First-principles data

Formula, Case, Functional, Remark, Result
reduced-density amorphous InGaZnO4 (ρ = 4.75 g cm⁻³), "O atom (neighbours Ga at 1.81 Å (which has 4 O), Zn at 2.03 Å (4 O), In at 2.12 Å (4 O); 3.02 Å from the defect) at an O vacancy holding one H (charge +1; as H on metal; the missing O was bonded to 1 In and 2 Ga; nearest metals In at 2.0 Å, Ga at 2.7 Å, Ga at 2.9 Å, Zn at 3.2 Å and Zn at 3.3 Å)", r2SCAN ΔSCF, "not checked against measurements; a learned potential made the glass; includes a lasting rearrangement of the glass; without the cell's charged background, about 0.2 eV higher per unit of positive charge", core-level O 1s binding-energy shift (relative to its element's mean in the defect-free film) -0.29 eV
monoclinic HfO2(001) on amorphous SiO2, O atom (bonded to 1 H at 0.97 Å and 2 Hf at 2.06 to 2.17 Å; bonded to the added H; 0.5 Å into the monoclinic HfO2 from the interface) at an O vacancy with added 2 H (charge +4; 0.9 Å into the amorphous SiO2 from the interface) in a stack, r2SCAN ΔSCF on HSE06 geometries, atoms' shifts narrowly missed their lab check; one small model of the interface; includes a wider rearrangement of the stack; atoms move off their sites; the passivant doesn't stay bonded at the defect; the defect has rebonded away from its first site, core-level O 1s binding-energy shift (relative to the mean line inside the monoclinic HfO2 without the defect) 2.88 eV
alpha-BeO, "interstitial H (H_i), charge -1, atom: O with 4 Be at 1.58 to 1.68 Å, 2.0 Å from the defect", HSE06 ΔSCF on r2SCAN geometries, such values missed their lab check, core-level O 1s binding-energy shift (relative to the perfect crystal) -1.15 eV
SiO2/Si(001), O atom (bonded to 2 Si at 1.64 to 1.66 Å with an angle of 134°; 2.7 Å from the defect's centre; 3.1 Å into the amorphous SiO2 from the interface) at an O vacancy (charge 0; 5.3 Å into the amorphous SiO2 from the interface) in a stack, PBEsol ΔSCF on HSE06 geometries, atoms' shifts narrowly missed their lab check; one small model of the interface, core-level O 1s binding-energy shift (relative to the mean line inside the amorphous SiO2 without the defect) -0.49 eV; initial-state part of the O 1s shift (relative to the mean line inside the amorphous SiO2 without the defect) -0.06 eV; final-state (screening) part of the O 1s shift (relative to the mean line inside the amorphous SiO2 without the defect) -0.43 eV
anatase (TiO2), "Ge-on-Ti substitution (GeTi), charge 0, atom: O with 1 Ge at 1.89 Å and 2 Ti at 1.92 to 2.03 Å, 1.9 Å from the defect", PBEsol ΔSCF on r2SCAN geometries, such values missed their lab check, core-level O 1s binding-energy shift (relative to the perfect crystal) 0.10 eV
amorphous In-Ga-Zn oxide (In:Ga:Zn = 4:1:1), "O atom (neighbours Ga at 1.86 Å (which has 4 O), Zn at 2.03 Å (4 O), Zn at 2.07 Å (4 O), In at 2.30 Å (4 O); 2.62 Å from the defect) at an O vacancy (charge 0; the missing O was bonded to 1 In, 1 Ga and 2 Zn; nearest metals Ga at 1.6 Å, In at 1.7 Å, Zn at 2.4 Å, Zn at 2.5 Å and Zn at 3.5 Å)", LAK ΔSCF on r2SCAN geometries, not checked against measurements; a learned potential made the glass, core-level O 1s binding-energy shift (relative to its element's mean in the defect-free film) 0.42 eV
a-InGaZnO (In:Ga:Zn = 5:1:6), "O atom (neighbours Zn at 1.99 Å (which has 4 O), In at 2.12 Å (5 O), In at 2.16 Å (5 O)), quenched structure 2, no defects", r2SCAN ΔSCF, not checked against measurements; a learned potential made the glass, core-level O 1s binding-energy shift (relative to its element's mean in the defect-free film) -0.50 eV
a-InGaZnO (In:Ga:Zn = 1:1:2), "O atom (of a hydroxyl; neighbours Zn at 2.10 Å (which has 4 O), In at 2.18 Å (6 O), In at 2.35 Å (5 O); H at 0.996 Å; 1.0 Å from the defect) at interstitial H (charge +1; as a hydroxyl; nearest metals Zn at 2.2 Å, Zn at 2.5 Å, In at 2.6 Å, In at 2.8 Å and In at 2.8 Å)", r2SCAN ΔSCF, "a learned potential made the glass; without the cell's charged background, about 0.2 eV higher per unit of positive charge", core-level O 1s binding-energy shift (relative to its element's mean in the defect-free film) 1.25 eV